r2SCAN+SOC gives orthorhombic MnTh2N3 [Immm] an orbital magnetic moment of manganese with spins along c of 0.028 μB.